DFT results

When a Si interstitial defect in ordered Hf$_{0.5}$Zr$_{0.5}$O$_2$ in Cmmm is calculated with G0W0@r2SCAN + r2SCAN relaxation energies (remark: a lower state may be missing; the host's gap may be too narrow; not converged with the cell's size; not checked against measurements), the transition level ε(−4/−2) measured from the VBM is 4.82 eV.

When Co on Ba's site in tetragonal BaTiO3 in P4mm is calculated with hybrid DFT (HSE06) (remark: the perfect host is probably unstable at 0 K; less sure for a partly filled d or f shell; the host's gap is unsure; this method missed its lab check), the transition level ε(0/+1) measured from the VBM is 1.57 eV and the transition level ε(0/+1) measured down from the CBM is 1.79 eV.

When a single interstitial Cu atom in a-SiO$_2$ (mean over cells' lowest sites) is calculated with r2SCAN+rVV10 on r2SCAN geometries (remark: not checked against measurements; a learned potential made the glass), the transition level ε(+1/+2) measured from the VBM is 0.29 eV and the transition level ε(−1/+1) measured from the VBM is 4.29 eV.

We ran DD-RSH-CAM on a H substitutional on Se in cubic zinc(II) selenide (remark: this method missed its lab check) and found that its transition level ε(−1/+1) measured from the VBM is 2.36 eV and its transition level ε(−1/+1) measured down from the CBM is 0.72 eV.

We ran r2SCAN+rVV10 + SOC on Sn-for-Si substitution in a freestanding monolayer of MoSi$_2$N$_4$ (remark: such values missed their lab check) and found that its transition level ε(−1/0) measured from the VBM is 0.73 eV, its transition level ε(−1/0) measured down from the CBM is 1.17 eV and its Fermi-level position of the 0/-1 charge-state transition, with the vacuum level as zero is -4.74 eV.

When a F substitutional on O next to a H interstitial defect in monoclinic hafnium dioxide in P2$_1$/c (on the O site with 3 Hf neighbours at a mean 2.08 Å, net spin 0 μB at charge +2 and 1 μB at charge +1) is calculated with DD-r2SCAN (remark: one charge is never the lowest (negative U); the pair isn't bound at some charges), the transition level ε(+1/+2) measured from the VBM is 5.83 eV and the transition level ε(+1/+2) measured down from the CBM is 0.75 eV.

When a Ga substitutional on Si in zinc-blende Ge$_{0.5}$Si$_{0.5}$ is calculated with DD-RSH-CAM (remark: may be too deep; this method missed its lab check), the transition level ε(−1/0) measured from the VBM is 0.21 eV and the transition level ε(−1/0) measured down from the CBM is 0.79 eV.

When an As substitutional on Si next to a N substitutional on O in α-quartz silicon dioxide (in its lowest form at each charge) is calculated with DFT (r2SCAN) (remark: not checked against measurements), the transition level ε(0/+1) measured from the VBM is 0.79 eV, the pressure dependence of the (+1/0) level above E$_V$, d(E$_T$ − E$_V$)/dP is 25 meV/GPa and the d[E$_C$ − ε(+1/0)]/dP is 69 meV/GPa.

We ran hybrid DFT (HSE06) on O replacing one Se atom in isolated 1L puckered SnSe (remark: one charge is never the lowest in HSE06 (negative U); an unsure charge correction; such values missed their lab check) and found that its transition level ε(+1/+2) measured from the VBM is -0.01 eV, its transition level ε(+1/+2) measured down from the CBM is 1.61 eV and its Fermi-level position of the +2/+1 charge-state transition, with the vacuum level as zero is -4.78 eV.

We ran hybrid DFT (HSE06) on a Hf substitutional on B in cubic boron arsenide in F$\bar{4}$3m (remark: spin-orbit coupling matters here, and is left out; less sure for a partly filled d or f shell; this method missed its lab check) and found that its transition level ε(0/+1) measured from the VBM is 1.38 eV, its transition level ε(0/+1) measured down from the CBM is 0.45 eV, its transition level ε(−1/0) measured from the VBM is 1.63 eV and its transition level ε(−1/0) measured down from the CBM is 0.20 eV.

We ran DD-RSH-CAM on an Au interstitial defect in zirconium oxide in Pca2$_1$ (remark: a lower state may be missing; spin-orbit coupling matters here, and is left out; the carriers may be the host's own; less sure for a partly filled d or f shell; a charge may not be stable; this method missed its lab check) and found that its transition level ε(+3/+4) measured from the VBM is 1.12 eV, its transition level ε(+3/+4) measured down from the CBM is 5.34 eV, its transition level ε(+2/+3) measured from the VBM is 2.39 eV, its transition level ε(+2/+3) measured down from the CBM is 4.08 eV, its transition level ε(+1/+2) measured from the VBM is 2.52 eV and its transition level ε(+1/+2) measured down from the CBM is 3.95 eV.

We ran rev-vdW-DF2 on a vacancy of S beside a vacancy of S across the layer in free-standing monolayer GeS (puckered) (remark: an unsure charge correction; its spin or shape changed in this method; such values missed their lab check) and found that its transition level ε(+1/+2) measured from the VBM is -0.51 eV, its transition level ε(+1/+2) measured down from the CBM is 2.17 eV and its Fermi-level position of the +2/+1 charge-state transition, with the vacuum level as zero is -5.67 eV.

We ran rev-vdW-DF2 on free-standing 2H-MoS$_2$ monolayer with Pb at the S site (remark: such values missed their lab check) and found that its transition level ε(+1/+2) measured from the VBM is -0.61 eV, its transition level ε(+1/+2) measured down from the CBM is 2.33 eV, its Fermi-level position of the +2/+1 charge-state transition, with the vacuum level as zero is -6.77 eV, its transition level ε(0/+1) measured from the VBM is 0.31 eV, its transition level ε(0/+1) measured down from the CBM is 1.41 eV and its Fermi-level position of the +1/0 charge-state transition, with the vacuum level as zero is -5.85 eV.

When B on O's site in cubic Sc2O3 in Ia-3 is calculated with DD-RSH-CAM (remark: the host's gap may be too wide), the transition level ε(−3/−1) measured from the VBM is 6.27 eV and the transition level ε(−3/−1) measured down from the CBM is 1.01 eV.

We ran G0W0@r2SCAN + r2SCAN+rVV10 relaxation energies on a B substitutional on As in ordered In$_{0.75}$Al$_{0.25}$As in P$\bar{4}$3m (an ordered alloy) (remark: not converged with the cell's size; spin-orbit coupling matters here, and is left out; not checked against measurements) and found that its transition level ε(−1/0) measured from the VBM is 0.12 eV.

We ran hybrid DFT (HSE06) on a N substitutional on O in zircon-type hafnium orthosilicate (in its lowest form at each charge) (remark: not checked against measurements) and found that its transition level ε(−1/0) measured from the VBM is 2.61 eV, its pressure dependence of the (0/-1) level above E$_V$, d(E$_T$ − E$_V$)/dP is 4 meV/GPa and its d[E$_C$ − ε(0/-1)]/dP is 20 meV/GPa.

We ran hybrid DFT (HSE06) on Mo on Te's site in alpha-TeO2 in P41212 (remark: less sure for a partly filled d or f shell; the host's gap may be too narrow) and found that its transition level ε(0/+2) measured from the VBM is 2.05 eV, its transition level ε(0/+2) measured down from the CBM is 2.16 eV, its transition level ε(−1/0) measured from the VBM is 2.59 eV, its transition level ε(−1/0) measured down from the CBM is 1.62 eV, its transition level ε(−2/−1) measured from the VBM is 3.22 eV and its transition level ε(−2/−1) measured down from the CBM is 0.98 eV.

We ran hybrid DFT (HSE06) on bromine ad-atom on a free-standing single sheet of hexagonal BN (remark: such values missed their lab check) and found that its transition level ε(0/+1) measured from the VBM is -0.36 eV, its Fermi-level position of the +1/0 charge-state transition, with the vacuum level as zero is -6.93 eV, its transition level ε(−1/0) measured from the VBM is 2.58 eV and its Fermi-level position of the 0/-1 charge-state transition, with the vacuum level as zero is -3.99 eV.

We ran DD-RSH-CAM on a Ga substitutional on Al in magnesium aluminum oxide spinel (remark: the host's gap may be too wide) and found that its transition level ε(−2/0) measured from the VBM is 8.65 eV and its transition level ε(−2/0) measured down from the CBM is 0.58 eV.

When a Na interstitial defect in tungstenite (tungsten disulphide) in P6$_3$/mmc is calculated with DD-RSH-CAM + a hydrogenic model with r2SCAN's band mass (remark: a lower state may be missing; this method missed its lab check), the transition level ε(0/+1) measured from the VBM is 1.54 eV and the transition level ε(0/+1) measured down from the CBM is 0.08 eV.

When a Pd interstitial defect in wurtzite aluminum nitride in P6$_3$mc is calculated with hybrid DFT (HSE06) (remark: a lower state may be missing; less sure for a partly filled d or f shell; a charge may not be stable; the host's gap may be too narrow; this method missed its lab check), the transition level ε(+2/+3) measured from the VBM is 0.23 eV, the transition level ε(+2/+3) measured down from the CBM is 5.37 eV, the transition level ε(−2/0) measured from the VBM is 5.48 eV and the transition level ε(−2/0) measured down from the CBM is 0.11 eV.

When a B substitutional on Si next to an O interstitial defect in 4H-silicon carbide (in its lowest form at each charge) is calculated with DD-r2SCAN (remark: not checked against measurements), the transition level ε(−1/0) measured from the VBM is 1.27 eV, the pressure dependence of the (0/-1) level above E$_V$, d(E$_T$ − E$_V$)/dP is -15 meV/GPa and the d[E$_C$ − ε(0/-1)]/dP is 18 meV/GPa.

We ran DD-r2SCAN on an Au substitutional on In in zinc-blende indium(III) phosphide (net spin 1 μB at charge -1 and 0 μB at charge -2) and found that its transition level ε(−2/−1) measured from the VBM is 0.90 eV and its transition level ε(−2/−1) measured down from the CBM is 0.58 eV.

We ran hybrid DFT (HSE06) on a Cd substitutional on Si in beta-silicon nitride in P6$_3$/m (net spin 2 μB at charge 0 and 1 μB at charge -1) (remark: the spin is unsure) and found that its transition level ε(−1/0) measured from the VBM is 0.70 eV and its transition level ε(−1/0) measured down from the CBM is 5.07 eV.

We ran HISS on an Au interstitial defect in corundum (aluminium oxide) (net spin 0 μB at charge +1 and 1 μB at charge 0, in a metastable form at charge +1) (remark: one charge is never the lowest (negative U); this method missed its lab check) and found that its transition level ε(0/+1) measured from the VBM is 6.46 eV and its transition level ε(0/+1) measured down from the CBM is 2.98 eV.

We ran rev-vdW-DF2 on P_Se substitutional impurity in unsupported Janus monolayer MoSSe with 2H structure (remark: such values missed their lab check) and found that its transition level ε(0/+1) measured from the VBM is -0.31 eV, its transition level ε(0/+1) measured down from the CBM is 1.93 eV, its Fermi-level position of the +1/0 charge-state transition, with the vacuum level as zero is -6.18 eV, its transition level ε(−1/0) measured from the VBM is 0.46 eV, its transition level ε(−1/0) measured down from the CBM is 1.15 eV and its Fermi-level position of the 0/-1 charge-state transition, with the vacuum level as zero is -5.40 eV.

We ran dielectric-dependent range-separated hybrid r2SCAN on Mo substituting for Zr in free-standing monolayer 1T-ZrSe$_2$ (remark: such values missed their lab check) and found that its transition level ε(−1/0) measured from the VBM is 0.60 eV, its transition level ε(−1/0) measured down from the CBM is 1.22 eV and its Fermi-level position of the 0/-1 charge-state transition, with the vacuum level as zero is -5.89 eV.

We ran DD-RSH-CAM on a Zn substitutional on Y in cubic yttrium(III) oxide (on the 24d site with 6 O neighbours at a mean 2.28 Å) (remark: a charge may not be stable; the host's gap may be too wide; this method missed its lab check) and found that its transition level ε(−1/0) measured from the VBM is 2.39 eV and its transition level ε(−1/0) measured down from the CBM is 4.69 eV.

When a Sb substitutional on Ga in wurtzite gallium(III) nitride in P6$_3$mc is calculated with hybrid DFT (HSE06) (remark: a charge may not be stable; the host's gap may be too narrow), the transition level ε(+1/+2) measured from the VBM is 2.65 eV, the transition level ε(+1/+2) measured down from the CBM is 0.57 eV, the transition level ε(0/+1) measured from the VBM is 2.73 eV and the transition level ε(0/+1) measured down from the CBM is 0.48 eV.

When an Y substitutional on Zr in zirconium orthosilicate in I4$_1$/amd is calculated with DD-RSH-CAM (remark: a lower state may be missing; a charge may not be stable; this method missed its lab check), the transition level ε(−1/0) measured from the VBM is 1.43 eV and the transition level ε(−1/0) measured down from the CBM is 6.55 eV.

We ran HSE06 on r2SCAN geometries on an extra Ir atom in fluorosilicate glass (SiOF) with 7% F (mean over cells' lowest sites) (remark: not checked against measurements; the glass is a bond-switching model) and found that its transition level ε(+1/+2) measured from the VBM is 2.23 eV, its transition level ε(0/+1) measured from the VBM is 3.39 eV and its transition level ε(−1/0) measured from the VBM is 5.24 eV.

We ran DD-r2SCAN on a Se substitutional on O in IGZO in P2/m (with its cations ordered, on the O site with 1 Ga + 3 In neighbours at a mean 2.15 Å, net spin 0 μB at charge +4 and 1 μB at charge +3) (remark: it has rearranged away from the named sites; one charge is never the lowest (negative U); an unsure charge correction) and found that its transition level ε(+3/+4) measured from the VBM is 2.19 eV and its transition level ε(+3/+4) measured down from the CBM is 1.90 eV.